At the PBEsol on HSE06 geometries level, a Ca-on-Al substitution complexed with a Ga-on-Al substitution (Ca_Al–Ga_Al) in wurtzite AlN (P6_3mc) (charge 0, spin 1/2, about C1 symmetry, nucleus: Al with 4 N at 1.86 to 1.93 Å, 1.93 Å from the atom with the most spin) (remark: the isotropic part lacks core polarization) shows a ²⁷Al isotropic hyperfine coupling constant of -15.6 MHz and a ²⁷Al dipolar hyperfine coupling b (A∥ = a_iso + 2b) of 0.64 MHz.
At the HSE06 (partly with r2SCAN force constants) + T-matrix level, a P-on-As substitution (P_As) in cubic AlAs (charge state q = 0) (remark: not checked against measurements) shows a lowest-lying phonon scattering resonance frequency, phase-shift derived, sharp or broad of 4.4 THz.
At the r2SCAN ΔSCF on r2SCAN+rVV10 geometries level, a surface Ta atom (bonded to 5 N, and to Si of the adsorbate; 0.6 Å below the adsorbate-free surface's top heavy atom) beside intact adsorbed SiCl4 on bare cubic TaN(100), distorted (coverage 0.65 per nm²) (remark: its lab check passed, but had no case like this; the thin slab distorts; the surface is metastable, as it has a lower form; partly dissociated, with a bond stretched by over 18%; the slab is probably too thin, so it may be 0.4 eV off; at best metastable, as a reacted form is lower) shows a Ta 4f7/2 relative binding energy (substrate line set to zero) of -0.15 eV, an initial-state contribution to the substrate-referenced tantalum 4f7/2 binding-energy shift of -0.21 eV and a ΔBE_final(Ta 4f7/2) vs. substrate peak of 0.06 eV.
At the HSE06 on r2SCAN geometries level, amorphous Ga2O3 with one added Mo atom (in charge state +5, EF = (E_VBM + E_CBM)/2, averaged over the most favourable site per cell) (remark: not checked against measurements; a learned potential made the glass; charge or spin leaves the guest in some cells; an electronic state is unsure; this method may prefer other sites) shows an incorporation energy relative to an isolated Mo atom of -8.75 eV.
According to PBEsol on HSE06 geometries, a Mg-on-Hf substitution complexed with a Nb-on-Hf substitution (Mg_Hf–Nb_Hf) in monoclinic HfO2 (P2_1/c) (charge -2, spin 1/2, about C1 symmetry, nucleus: Hf with 7 O at 2.05 to 2.25 Å, 3.39 Å from the atom with the most spin) has a Voronoi spin population of the atom of 0.014 electrons.
According to DD-PBE0 on r2SCAN geometries, an extra Au atom in hydrogenated amorphous silicon nitride (SiN:H) with 20% H (charge +3, Fermi level at mid-gap, mean over cells' lowest sites) (remark: not checked against measurements; the glass is a bond-switching model; the guest binds to a flaw of the glass in some cells) has an incorporation energy relative to an isolated Au atom of 2.43 eV.
At the rev-vdW-DF2 level, a bilayer of α-In2Se3-type In2S3 (fourfold side down) on α-In2Se3-type In2S3 (fourfold side up) midway between AcBbA BcCaB and AcBbA CaAbC stacking (under a vertical pressure of 8 GPa, sites lettered from the bottom, anions in capitals) (remark: not checked against measurements; a layer's own planes slip at some shifts, so it may keep its form only by symmetry) shows an energy (enthalpy) relative to AcBbA BcCaB stacking of 92.81 meV per unit cell and a distance from the top atomic plane of the lower layer to the bottom atomic plane of the upper layer of 2.419 Å.
According to transition-state theory on HSE06-D3(BJ)//r2SCAN+rVV10, the reaction H* + H* → H2(g) (recombinative desorption) at two bonded surface atoms (Ga-H and Sb-H) on otherwise unpassivated GaSb(110) surface (1.58 nm² simulation cell) (remark: r2SCAN+rVV10 missed its lab check on barriers) has a log10 of k in 1/s for the activated step at a temperature of 400 °C of 4.4, a log10 of k in 1/s for the activated step at a temperature of 550 °C of 6.0 and a log10 of k in 1/s for the activated step at a temperature of 700 °C of 7.1.
At the HSE06 hybrid DFT level, Cu migration by the interstitial mechanism in wurtzite BeO (P63mc) (path: the lowest for long-range travel within one plane, charge 0) (remark: a rival form or path lies close; the supercell may bias an open shell's anisotropy; not checked against measurements) shows a lowest principal value of the elastic dipole difference, saddle point minus orientation-averaged ground state (positive = expansive) of -1.3 eV, an intermediate principal value of the saddle-point elastic dipole tensor relative to the orientation-averaged ground state (positive = expansive) of -1.1 eV and a max. principal value of the migration dipole tensor, transition state minus orientational average of the ground state (> 0 for expansion) of 7.0 eV.
According to rev-vdW-DF2//r2SCAN+rVV10, the ligand transfer F* + SiCl3(CH3) → Cl* + SiFCl2(CH3), which hands Cl to a top Si atom (originally bonded to 3 N and 1 F) on β-Si3N4(0001) slab whose surface carries 6.0 F atoms and 6.0 NH species per nm² (in-plane supercell area: 1.50 nm2) (remark: r2SCAN+rVV10 missed its lab check on barriers) has an activation energy Ea, referenced to the adsorbed state of 2.25 eV, a transition-state energy relative to the separated reactants of 1.90 eV, a barrier for the reverse step, starting from the adsorbed products of 2.15 eV and an overall barrier including desorption (largest rise from any state to a later one) of 2.25 eV.
At the DFT (PBEsol) level, a rutile TiO2 supercell (8 formula units) containing 1 oxygen vacancy and 2 Al substituting for Ti ((101) epilayer commensurately strained on MoO2, most stable atomic arrangement identified, sp. gr. P1) (remark: not checked against measurements; the film keeps a shear from its dopants' order) shows a basal-parameter misfit strain imposed on the film plane (+ tensile, − compressive) of 6.54 % and an imposed in-plane lattice strain via the c-axis length (+ = tensile) of -5.91 %.
At the PBEsol ΔSCF on r2SCAN+rVV10 geometries level, a surface Si atom (bonded to 2 Si and 3 Ti, and to O and C of the adsorbate; level with the adsorbate-free surface's top heavy atom; one of 2 alike) beside intact adsorbed Mo(CO)6 on TiSi2(001) (Strukturbericht C54, clean surface) (adsorption density 0.64 nm⁻²) (remark: its lab check passed, but had no case like this; the thin slab distorts; the surface is metastable, as it has a lower form; at best metastable, as a reacted form is lower) shows a Si 2p3/2 core-level binding energy (CLBE, Fermi-level reference, aligned to one measured peak) of 100.29 eV and a Si 2p3/2 relative binding energy (substrate line set to zero) of 1.13 eV.